Formula	System	Functional	Remark	Result
SiF$_{3}$-OGe(OH)$_{3}$ + H$_{3}$O⁺ acid hydrolysis reaction (aqueous, Si-O cleavage, SiGe oxide cluster model)	3 additional explicit H₂O, etchant at 1 mol L⁻¹, associative reaction path	LC-ωPBE-D3(BJ)/SMD//B3LYP-D4	this method missed its lab check; probably too high, as the hydronium must stay beside the bond	effective activation Gibbs energy at 25 °C (maximum rise above the lowest preceding minimum, reactants included) 64.6 kJ/mol; log10 of the per-bond transition state theory rate in s⁻¹ at 25 °C in 1 M etchant 1.5
Si–N scission by HF(aq) at Si(OH)$_{2}$-NH in cyclo-Si(OH)$_{2}$NH(SiH$_{2}$NH)$_{2}$ (Si3N4 cluster model)	3 additional explicit H₂O, etchant at 1 mol L⁻¹, associative reaction path	ωB97M-V/C-PCM//B3LYP-D4	this method missed its lab check; ωB97M-V's Si-N barriers are far below those from measured etch rates	effective activation Gibbs energy at 25 °C (maximum rise above the lowest preceding minimum, reactants included) 44.8 kJ/mol; log10 of the per-bond transition state theory rate in s⁻¹ at 25 °C in 1 M etchant 4.9
the aqueous cleavage of the Si-N bond of Si(NH2)-NH at a corner of the cage Si4(NH)6, whose other corners bear H (a cluster model of silicon nitride) by OH⁻	3 further explicit waters, etchant at 1 mol/L, associative path	LC-ωPBE-D3(BJ)/SMD//B3LYP-D4	this method missed its lab check; ωB97M-V's Si-N barriers are far below those from measured etch rates	effective activation Gibbs energy at 25 °C (maximum rise above the lowest preceding minimum, reactants included) 55.1 kJ/mol; log10 of the per-bond transition state theory rate in s⁻¹ at 25 °C in 1 M etchant 3.1
Si-Si bond scission (Si cluster model: Si(SiH$_{3}$)$_{2}$(OH)-SiH$_{3}$, etchant: HF + CH3COOH, solvent: water)	with 3 extra water molecules treated explicitly, 1 mol L⁻¹ preassembled etchant, via an associative pathway	r²SCAN-D4/SMD//B3LYP-D4	this method missed its lab check	effective activation Gibbs energy at 25 °C (maximum rise above the lowest preceding minimum, reactants included) 87.6 kJ/mol; log10 of the per-bond transition state theory rate in s⁻¹ at 25 °C with 1 M preformed etchant complex -2.6
cleavage of the Ga–O bond in the Ga(OH)$_{2}$(H$_{2}$O)–OSn(OH)$_{3}$ cluster (a model of In, Ga, Zn or Sn oxide, e.g. IGZO or ITO) by aqueous H$_{3}$PO$_{4}$	explicit solvation by 3 further H2O, 1 mol dm⁻³ etchant, mechanism in which the metal first coordinates the new ligand	ωB97M-V/C-PCM//B3LYP-D4	this method missed its lab check; rough, as its top isn't a saddle; the metal has fewer neighbors than in many solids, so may react far more easily than its film; the metal may hold too few waters; ωB97M-V's barriers on metals are below measured ones; forms with a further bridge, which can be much lower, were left out	effective activation Gibbs energy at 25 °C (maximum rise above the lowest preceding minimum, reactants included) 30.9 kJ/mol; log10 of the per-bond transition state theory rate in s⁻¹ at 25 °C in 1 M etchant 7.4
the aqueous cleavage of the In-As bond of InCl2(H2O)-AsH2 (a cluster model of InAs) by OH⁻	3 further explicit waters, etchant at 1 mol/L, hydrolysis	ωB97M-V/C-PCM//B3LYP-D4	this method missed its lab check; the metal has fewer neighbors than in many solids, so may react far more easily than its film; the metal may hold too few waters; ωB97M-V's barriers on metals are below measured ones	effective activation Gibbs energy at 25 °C (maximum rise above the lowest preceding minimum, reactants included) 116.9 kJ/mol; log10 of the per-bond transition state theory rate in s⁻¹ at 25 °C in 1 M etchant -7.7
aqueous-phase scission of the aluminum–oxygen bond in Al(OH)F(H$_{2}$O)-OAl(OH)$_{2}$(H$_{2}$O) (a molecular model for Al$_{2}$O$_{3}$) by the HF$_{2}$⁻ ion	explicit solvation by 3 further H2O, 1 mol dm⁻³ etchant, mechanism in which the metal first coordinates the new ligand	ωB97M-V/SMD//B3LYP-D4	this method missed its lab check; the metal has fewer neighbors than in many solids, so may react far more easily than its film; the metal may hold too few waters; ωB97M-V's barriers on metals are below measured ones; forms with a further bridge, which can be much lower, were left out	effective activation Gibbs energy at 25 °C (maximum rise above the lowest preceding minimum, reactants included) 40.6 kJ/mol; log10 of the per-bond transition state theory rate in s⁻¹ at 25 °C in 1 M etchant 5.7
aqueous cleavage of the B-O bond of [B(OH)F2-OSiH3]⁻ (a cluster model of borosilicate glass) by water	3 further explicit waters, in pure water, dissociative path	PBE0-D3(BJ)/SMD//B3LYP-D4	this method missed its lab check; rough, as its top isn't a saddle	effective activation Gibbs energy at 25 °C (maximum rise above the lowest preceding minimum, reactants included) 97.8 kJ/mol; log10 k (Eyring, per bond, k in s⁻¹, 25 °C, pure water) -4.3
hydrolysis of the Ge–Ge bond in the SiGe cluster model Ge(GeH$_{3}$)(SiH$_{3}$)(OH)-GeH$_{3}$ in aqueous solution	direct reaction in pure water with no adduct, 3 more waters included explicitly, alternative to the lowest route found	ωB97M-V/SMD//B3LYP-D4	this method missed its lab check; rough, as a constrained structure stands in for a saddle; ωB97M-V's barriers for Ge and SiGe are far above those from measured etch rates	effective activation Gibbs energy at 25 °C (maximum rise above the lowest preceding minimum, reactants included) 145.7 kJ/mol
the aqueous cleavage of the Si-Si bond of Si(OH)3-SiH3 (a cluster model of silicon) by HCl	3 further explicit waters, etchant at 1 mol/L, its parts already together, direct path with no adduct	LC-ωPBE-D3(BJ)/SMD//B3LYP-D4	this method missed its lab check	effective activation Gibbs energy at 25 °C (maximum rise above the lowest preceding minimum, reactants included) 132.9 kJ/mol; log10 of the per-bond transition state theory rate in s⁻¹ at 25 °C with 1 M preformed etchant complex -10.5
the aqueous oxidation of the Ge-Ge bond of GeH(GeH3)(OH)-GeH3 (a cluster model of germanium) by HO2⁻	3 further explicit waters, etchant at 1 mol/L, one-step oxidation	LC-ωPBE-D3(BJ)/SMD//B3LYP-D4	this method missed its lab check; ωB97M-V's barriers for Ge and SiGe are far above those from measured etch rates	effective activation Gibbs energy at 25 °C (maximum rise above the lowest preceding minimum, reactants included) 110.1 kJ/mol; log10 of the per-bond transition state theory rate in s⁻¹ at 25 °C in 1 M etchant -6.5
HF-assisted hydrolysis of the Si–O bond in the SiO$_{2}$ cluster model Si(OH)$_{3}$-OSiH$_{3}$ in aqueous solution	3 additional explicit H₂O, etchant at 1 mol L⁻¹, associative reaction path	PBE0-D3(BJ)/SMD//B3LYP-D4	this method missed its lab check	effective activation Gibbs energy at 25 °C (maximum rise above the lowest preceding minimum, reactants included) 84.0 kJ/mol; log10 of the per-bond transition state theory rate in s⁻¹ at 25 °C in 1 M etchant -1.9
the aqueous cleavage of the Si-N bond of Si(NHSiH3)2(OH)-NHSiH3 (a cluster model of silicon nitride) by HF with H3PO4	3 further explicit waters, etchant at 1 mol/L, its parts already together, a second alternative to the lowest path found, associative path	ωB97M-V/C-PCM//B3LYP-D4	this method missed its lab check; ωB97M-V's Si-N barriers are far below those from measured etch rates	effective activation Gibbs energy at 25 °C (maximum rise above the lowest preceding minimum, reactants included) 51.5 kJ/mol
the aqueous cleavage of the Si-O bond of Si(OH)3-OZr(OH)3 (a cluster model of a silicate of Zr) by OH⁻	3 further explicit waters, etchant at 1 mol/L, associative path	ωB97M-V/C-PCM//B3LYP-D4	this method missed its lab check; the metal has fewer neighbors than in many solids, so may react far more easily than its film; the metal may hold too few waters; forms with a further bridge, which can be much lower, were left out	effective activation Gibbs energy at 25 °C (maximum rise above the lowest preceding minimum, reactants included) 83.1 kJ/mol; log10 of the per-bond transition state theory rate in s⁻¹ at 25 °C in 1 M etchant -1.8
cleavage of the B–O bond in the borosilicate glass model cluster B(OH)$_{2}$–OSi(OH)$_{3}$ by aqueous HF in the presence of H$_{3}$O⁺	3 additional explicit water molecules, 1 M preassociated etchant, alternative associative pathway, not the lowest path found	LC-ωPBE-D3(BJ)/SMD//B3LYP-D4	this method missed its lab check	effective activation Gibbs energy at 25 °C (maximum rise above the lowest preceding minimum, reactants included) 51.0 kJ/mol
Sc–O bond cleavage in Sc(OH)$_{2}$(H$_{2}$O)-OSc(OH)$_{2}$(H$_{2}$O) (a cluster model of Sc$_{2}$O$_{3}$) by H$_{2}$O$_{2}$ in aqueous solution with the reagent's O–O bond left intact	explicit solvation by 3 further H2O, 1 mol dm⁻³ etchant, mechanism in which the metal first coordinates the new ligand	ωB97M-V/SMD//B3LYP-D4	this method missed its lab check; the metal has fewer neighbors than in many solids, so may react far more easily than its film; the metal may hold too few waters; ωB97M-V's barriers on metals are below measured ones; forms with a further bridge, which can be much lower, were left out	effective activation Gibbs energy at 25 °C (maximum rise above the lowest preceding minimum, reactants included) 48.9 kJ/mol; log10 of the per-bond transition state theory rate in s⁻¹ at 25 °C in 1 M etchant 4.2
NH$_{3}$-facilitated splitting of the B(OH)$_{2}$-OSi(OH)$_{3}$ cluster (borosilicate glass model) at its B-O linkage by a water molecule in aqueous medium	3 additional explicit H₂O, etchant at 1 mol L⁻¹, associative reaction path	PBE0-D3(BJ)/SMD//B3LYP-D4	this method missed its lab check	effective activation Gibbs energy at 25 °C (maximum rise above the lowest preceding minimum, reactants included) 38.7 kJ/mol; log10 of the per-bond transition state theory rate in s⁻¹ at 25 °C in 1 M etchant 6.0
the aqueous cleavage of the Si-N bond of SiF3-NHSiH3 (a cluster model of silicon nitride) by HF with H3O⁺	3 further explicit waters, etchant at 1 mol/L, its parts already together, an alternative to the lowest path found, associative path	PBE0-D3(BJ)/SMD//B3LYP-D4	this method missed its lab check; rough, as a constrained structure stands in for a saddle; the vibrations don't confirm a saddle; a structure keeps a stray imaginary mode; ωB97M-V's Si-N barriers are far below those from measured etch rates	effective activation Gibbs energy at 25 °C (maximum rise above the lowest preceding minimum, reactants included) 57.9 kJ/mol
the aqueous cleavage of the Si-Si bond of Si(SiH3)(OH)2-SiH3 (a cluster model of silicon) by HF with H3O⁺	3 further explicit waters, etchant at 1 mol/L, its parts already together, associative path	ωB97M-V/C-PCM//B3LYP-D4	this method missed its lab check	effective activation Gibbs energy at 25 °C (maximum rise above the lowest preceding minimum, reactants included) 113.0 kJ/mol; log10 of the per-bond transition state theory rate in s⁻¹ at 25 °C with 1 M preformed etchant complex -7.0
aqueous cleavage of the Si-As bond of Si(OH)3-AsH2 (a cluster model of arsenic-doped silicon) by water	3 additional explicit water molecules, pure water, associative pathway, not the lowest one found	ωB97M-V/C-PCM//B3LYP-D4	this method missed its lab check	effective activation Gibbs energy at 25 °C (maximum rise above the lowest preceding minimum, reactants included) 72.0 kJ/mol
aqueous-phase scission of the indium–nitrogen bond in In(OH)F(H$_{2}$O)-NHIn(OH)$_{2}$(H$_{2}$O) (a molecular model for InN) by HF	explicit solvation by 3 further H2O, 1 mol dm⁻³ etchant, mechanism in which the metal first coordinates the new ligand	r²SCAN-D4/SMD//B3LYP-D4	this method missed its lab check; the metal has fewer neighbors than in many solids, so may react far more easily than its film; the metal may hold too few waters; ωB97M-V's barriers on metals are below measured ones; forms with a further bridge, which can be much lower, were left out	effective activation Gibbs energy at 25 °C (maximum rise above the lowest preceding minimum, reactants included) 52.4 kJ/mol; log10 of the per-bond transition state theory rate in s⁻¹ at 25 °C in 1 M etchant 3.6
the aqueous oxidation of the Si-Ge bond of SiH2(OH)-Ge(SiH3)3 (a cluster model of SiGe) by H2O2	3 further explicit waters, etchant at 1 mol/L, an alternative to the lowest path found, multistep oxidation	LC-ωPBE-D3(BJ)/SMD//B3LYP-D4	this method missed its lab check; ωB97M-V's barriers for Ge and SiGe are far above those from measured etch rates	effective activation Gibbs energy at 25 °C (maximum rise above the lowest preceding minimum, reactants included) 117.1 kJ/mol
hydrolytic scission of the Si–O linkage of Si(NH$_{2}$)$_{3}$-OSiH$_{3}$, a molecular model of silicon oxynitride, facilitated by H$_{3}$PO$_{4}$ in aqueous medium	3 additional explicit H₂O, etchant at 1 mol L⁻¹, associative reaction path	LC-ωPBE-D3(BJ)/SMD//B3LYP-D4	this method missed its lab check; probably overstates the barrier, as another protonated group would leave first	activation free energy at 25 °C (largest rise from the reactants or any earlier minimum, on or off the pathway) 102.1 kJ/mol; log10 of the per-bond transition state theory rate in s⁻¹ at 25 °C in 1 M etchant -5.1
aqueous cleavage of the Si-O bond of Si(OH)2-O in the ring Si(OH)2O(Si(OH)2O) (a cluster model of strained SiO2) by HF2⁻	3 additional explicit H₂O, etchant at 1 mol L⁻¹, associative reaction path	r²SCAN-D4/SMD//B3LYP-D4	this method missed its lab check	effective activation Gibbs energy at 25 °C (maximum rise above the lowest preceding minimum, reactants included) 18.5 kJ/mol; log10 of the per-bond transition state theory rate in s⁻¹ at 25 °C in 1 M etchant 9.6